crystal	symmetry	case	theory	remark	result
the gas-phase dissociative ionization e⁻ + AlMe(NH2) → AlMe⁺ + NH2 + 2 e⁻	-	-	ωB97M-V//ωB97X-D3(BJ)	not checked against measurements	thermochemical threshold at 0 K 10.58 eV
amorphous InGaZnO4	-	O atom (bonded to 2 Ga and 1 Zn; 3.81 Å from the defect) at interstitial H (charge -1; as a hydroxyl; nearest metals Ga at 2.4 Å, Ga at 2.6 Å, Zn at 2.9 Å, In at 2.9 Å and Zn at 3.0 Å)	HSE06 on r2SCAN geometries	such values missed their lab check; a learned potential made the glass; it may ionize in a larger cell; metals trap two of the electrons, and in HSE06 such forms are almost never as stable as charge +1; includes a lasting rearrangement of the glass	¹⁷O quadrupolar coupling constant C_Q 4.00 MHz
In-Ga-Zn oxide (amorphous, 1:3:2 metal atomic ratio)	-	Ga atom (bonded to 4 O at 1.82 to 1.86 Å) (the highest in coupling of 3 such), defect-free, melt-quenched sample 7	LAK on r2SCAN geometries	such values missed their lab check; a learned potential made the glass	⁷¹Ga NMR quadrupolar coupling parameter C_Q 11.1 MHz
IrCl6³⁻ ion in water solution	-	octahedral, spin multiplicity 1	ωB97M-V/SMD//B3LYP-D4 with no outer waters	-	HOMO energy level (E_HOMO) -7.775 eV; energy of the lowest unoccupied molecular orbital (which may be diffuse) 0.882 eV; ΔG_solv (implicit solvent) -1499.6 kJ mol⁻¹; dipole moment about the center of mass 0.00 D
gas-phase reaction AlCl2(StBu) → AlCl2(SH) + Me2C=CH2	-	-	PBE0-D3(BJ)	-	absolute wavenumber of the transition state's imaginary normal mode 780 cm-1; C···H separation in the TS structure for the bond undergoing scission 1.171 Å; S···C separation in the TS structure for the bond undergoing scission 3.012 Å; d(S-H) of the forming bond in the transition state 2.123 Å
In-Ga-Zn oxide (amorphous, 4:2:3 metal atomic ratio)	-	Zn atom (neighbours O at 1.93, 1.95, 2.02 and 2.05 Å; nearest metal In at 3.04 Å; 2.35 Å from the defect) at interstitial H (charge +1; as a hydroxyl; nearest metals Zn at 2.4 Å, Zn at 2.5 Å, Ga at 2.6 Å, In at 2.7 Å and In at 2.8 Å)	r2SCAN	such values missed their lab check; a learned potential made the glass; the sign means little, as η is near 1	⁶⁷Zn NQCC (C_Q) 18.9 MHz; quadrupolar asymmetry 0.93
In-Ga-Zn oxide (amorphous, 3:2:1 metal atomic ratio)	-	O atom (neighbours Ga at 2.00 Å (which has 6 O), Zn at 2.02 Å (4 O), In at 2.19 Å (5 O), In at 2.35 Å (5 O)), defect-free, melt-quenched sample 2	HSE06 ΔSCF on r2SCAN geometries	not checked against measurements; a learned potential made the glass	O 1s binding energy relative to the average for oxygen in the defect-free film -0.52 eV
In-Ga-Zn oxide (amorphous, 1:3:6 metal atomic ratio)	-	O atom (bonded to 2 Ga at 1.76 to 1.80 Å), defect-free, melt-quenched sample 1	r2SCAN	such values missed their lab check; a learned potential made the glass; the sign means little, as η is near 1	¹⁷O quadrupolar coupling constant C_Q -5.08 MHz; quadrupolar asymmetry 0.92
bare, unpassivated amorphous Al2O3	-	S atom (bonded to 2 H, and to Al of the surface; donating an H bond to O) of intact adsorbed H2S, θ = 0.90 nm⁻²	r2SCAN ΔSCF on r2SCAN+rVV10 geometries	not checked against measurements; one small patch, and a learned potential made the glass; at best metastable, as a reacted form is lower	S 2p3/2 binding energy shift relative to S bonded to 2 H in gas-phase H2S 0.39 eV; S 2p3/2 initial-state shift vs. S bound to 2 H in H2S(g) 1.80 eV; screening contribution to the S 2p3/2 binding energy shift with respect to S bound to 2 H atoms in gaseous H2S -1.41 eV
cubic C	Fd-3m	S at a substitutional site (S_C), charge state +1, 1 unpaired electron, free-carrier scattering neglected, defect concentration 1 × 10²⁰ cm⁻³, T = 300 K, RTA	r2SCAN + T-matrix and Boltzmann transport	this method missed its lab check on dopants that give free carriers; leaves out scattering by the defect's spin or reorientation	phonon frequency at 50% cumulative lattice thermal conductivity 5.4 THz; phonon mean free path at 50% cumulative thermal conductivity 1300 nm
Σ51 (117)[1-10] symmetric tilt grain boundary in CsCl-type IrAl	-	-	PBEsol	not checked against measurements	work of separation (W_sep) 4.31 J/m2
cubic InAg2Mg	Fm-3m	r2SCAN-relaxed structure	r2SCAN with spin–orbit coupling + Boltzmann transport with a constant relaxation time	the same calculation in r2SCAN missed its lab check on Hall coefficients for a constant mean free path; the lattice has imaginary phonons at 295 K in one or more functionals	ordinary Hall coefficient for ωcτ ≪ 1 at 295 K (RH < 0 for electrons) 1.54 ×10⁻¹⁰ m³/C
(110) surface of molybdenum with a 2×1 superstructure of oxygen in threefold hollows at half-monolayer coverage	-	C atom (in CH3; bonded to 3 H, and to 3 Mo of the surface) of reacted AlMe3 (split into C2H6Al (on O) and CH3 (on Mo)), θ = 0.89 nm⁻²	RPBE ΔSCF on r2SCAN+rVV10 geometries	not checked against measurements; other products may be lower	ΔEB(C 1s) relative to C bound to 3 H and Al in gaseous Me3Al, after adding the work function Φ of the adsorbate-free surface -0.74 eV
N vacancy near the interface of Si3N4 on the polar faces of GaN	-	4.0 Å deep in a-Si3N4 on N-face GaN (000-1), interface 2, 3 Si neighbours	HSE06	one site in one model; a metastable level; not converged with the cell's size; this method missed its lab check; includes rebonding	total mass-weighted displacement, +3/+2 10.5 amu^½ Å
F⁻-induced Ge–Si bond scission in the SiGe model cluster Ge(SiH3)2(OH)-SiH3 in water	-	explicit solvation by 3 further H2O, 1 mol dm⁻³ etchant, by an associative mechanism	ωB97M-V/C-PCM//B3LYP-D4	this method missed its lab check; ωB97M-V's barriers for Ge and SiGe are far above those from measured etch rates	ΔG‡ at 25 °C (maximum rise in G from the reactants or any prior minimum) 136.0 kJ mol⁻¹; log10 of the reaction rate per bond in 1/s from the Eyring equation at 25 °C with 1 M etchant -11.0
single H trapped at an O vacancy in amorphous In–Ga–O with an In:Ga cation ratio of 3:1	-	-	HSE06 (relaxed in HSE06)	a learned potential made the glass; not checked against measurements; leaves out levels buried in the valence band; some of its traps are shallow in r2SCAN, and may ionise in a larger cell	std. dev. over sites of the occupied defect KS level, charge -1 0.33 eV
clean Si(001)-(2×1) with rebonded SB steps	-	reaction AsH3(g) → AsH2* + H* (dissociative adsorption) at two neighbouring rebonded atoms at a step's foot (bare Si and bare Si), surface supercell of 4.73 nm²	r2SCAN+rVV10	the steps were kept buckled, though a level form with spins is lower in some methods	zero-point correction to Ea from the adsorbed state -0.08 eV; difference in zero-point energy between the transition state and the separated reactants -0.06 eV; ΔZPE_ads before reaction 0.02 eV
AlN(0001) with a mixed 3:1 NH2:NH3 termination, one group on every top Al atom	-	tricarbonyl(trimethylenemethane)ruthenium adsorbed, supercell area 1.00 nm², p_gas = 10 Pa	transition-state theory on HSE06-D3(BJ)//r2SCAN+rVV10	not checked against measurements; the polar slab has an unscreened field	log10 θ_mol,eq (fractional, non-reactive) at 250 °C -8.6
dissociation of gaseous Te(SH) into Te and SH	-	-	r2SCAN-D4//ωB97X-D3(BJ)	not checked against measurements	bond dissociation energy at 0 K 2.36 eV
amorphous In-Ga-Zn oxide (In:Ga:Zn = 5:1:6)	-	Ga atom (neighbours O at 1.80, 1.82 and 1.86 Å; nearest metal Zn at 2.91 Å; 1.6 Å from the defect) with the most spin in its sphere at an O vacancy (charge +1; the missing O was bonded to 1 In, 1 Ga and 2 Zn; nearest metals Ga at 1.6 Å, In at 2.1 Å, Zn at 2.2 Å, Zn at 2.9 Å and Zn at 2.9 Å)	LAK on r2SCAN geometries	a learned potential made the glass; it may ionize in a larger cell; this form is never the stable one in HSE06	s-orbital spin population in the atom's PAW sphere 0.041 electrons; p-orbital spin population in the atom's PAW sphere 0.071 electrons; nd↑ − nd↓ in the atom's PAW sphere 0.013 electrons
monoclinic HfO2	P21/c	Sn on Hf's site, charge +1, spin 1/2, about C1 symmetry, nucleus: O with 3 Hf at 2.03 to 2.16 Å, 2.82 Å from the atom with the most spin	HSE06	-	¹⁷O isotropic hyperfine coupling constant -7.16 MHz; uniaxial hyperfine constant b of the oxygen-17 nucleus (A∥ = a + 2b) -8.69 MHz; nuclear quadrupole coupling constant of ¹⁷O -1.25 MHz; η_EFG 0.57; net unpaired spin inside the atomic Voronoi polyhedron 0.049 electrons; s-orbital spin population in the atom's PAW sphere 0.001 electrons
α-cristobalite SiO2(101) with 4.9 NH2 per nm²	-	etch step (*O)3Si(NH2) + HF(g) + NH3(g) → (*O)2SiF(NH2) + *OH + NH3(g) (HF breaking the Si-O back bond, with NH3 as the proton's relay), 1.63 nm² cell	RPBE//r2SCAN+rVV10	r2SCAN+rVV10 missed its lab check on barriers; the surface is metastable, as it has a lower form	E(TS) − E(adsorbed reactants) 1.36 eV; barrier height relative to the separated reactants 0.80 eV; back-reaction barrier from an intermediate -0.01 eV
one O solute atom at a top-plane substitutional site of the Rh(211) stepped surface	-	O shifts off the site during geometry optimization	BEEF-vdW on rescaled rev-vdW-DF2 geometries	the same calculation in rev-vdW-DF2 missed its lab check on pure metals	substitution energy of O for Rh (O referenced to gas-phase H2O minus H2, Rh to solid Rh) 0.67 eV; segregation energy E_seg with respect to the same type of site at a depth of 4.5 Å (negative if this site is favoured) -2.94 eV
gas-phase dissociative electron attachment e⁻ + HfF4(NHMe2) → HfF4⁻ + HNMe2	-	-	r2SCAN-D4//ωB97X-D3(BJ)	not checked against measurements	thermochemical threshold at 0 K 0.76 eV